{"compound": "2H-MoSe2", "space_group": "P63/mmc", "system": "C on Se's site", "method": "r2SCAN+rVV10 with HSE06 band edges", "remark": "such peaks were too low in GaN", "free-to-bound emission peak (radiative hole capture, initial q = -1) [eV]": 0.77}
{"compound": "monoclinic ZrHfO4", "space_group": "P2_1, #4", "system": "interstitial P atom, an ordered alloy", "method": "r2SCAN with HSE06 band edges", "remark": "a lower state may be missing; such peaks were too low in GaN", "free-to-bound emission peak (radiative hole capture, initial q = -1) [eV]": 1.80}
{"compound": "orthorhombic GeAsSe", "space_group": "Pnna, #52", "system": "interstitial Co atom", "method": "r2SCAN+rVV10 with HSE06 band edges", "remark": "a lower state may be missing; a charge may not be stable; such peaks were too low in GaN", "free-to-bound emission peak (radiative hole capture, initial q = 0) [eV]": 0.64}
{"compound": "4H-SiC", "system": "Nb atom occupying a C lattice site, on the 2a site with 4 Si neighbours at a mean 1.89 Å", "method": "r2SCAN with HSE06 band edges", "remark": "such peaks were too low in GaN", "vertical emission energy for radiative electron capture by the +2 state [eV]": 1.45}
{"compound": "CuAu-ordered AlGaAs2", "space_group": "P-4m2, #115", "system": "P atom occupying an Al lattice site, an ordered alloy", "method": "r2SCAN with HSE06 band edges", "remark": "such peaks were too low in GaN", "vertical emission energy for radiative electron capture by the +2 state [eV]": 0.87}
{"compound": "rhombohedral TiBaO3", "space_group": "R3m, #160", "system": "Cu atom occupying a Ti lattice site", "method": "r2SCAN with HSE06 band edges", "remark": "such peaks were too low in GaN; this method missed its lab check on levels", "vertical emission energy for radiative electron capture by the -1 state [eV]": 1.56}
{"compound": "wurtzite CdSe", "space_group": "P63mc", "system": "Sn on Se's site", "method": "r2SCAN+rVV10 with HSE06 band edges", "remark": "such peaks were too low in GaN", "free-to-bound emission peak (radiative hole capture, initial q = 0) [eV]": 0.62}
{"compound": "monoclinic ZrO2", "space_group": "P2_1/c, #14", "system": "La atom occupying a Zr lattice site", "method": "r2SCAN with HSE06 band edges + a polaron self-interaction correction", "remark": "a charge may not be stable; such peaks were too low in GaN; this method missed its lab check on levels", "vertical emission energy for radiative electron capture by the 0 state [eV]": 3.05}